r2SCAN+rVV10 run on clean NiSi(010) surface (indexed in Pnma with b as the shortest axis), surface Si atom (bonded to 4 Ni and Si, and to O of the adsorbate; level with the adsorbate-free surface's top heavy atom) beside intact adsorbed MoOCl4, areal coverage of 0.89 per square nanometer (remark: the thin slab distorts; the surface is metastable, as it has a lower form; at best metastable, as a reacted form is lower) finished: shortest bond length Si-Ni = 2.25 Å, longest bond length Si-Ni = 2.43 Å, bond length Si-Si = 2.44 Å, bond length Si-O (to the adsorbate) = 1.67 Å